Computed values

Formula, Space group, Method, Average volume per atom [A^3/atom]
Hg3Pb2Se5, R3m, optPBE-vdW, 35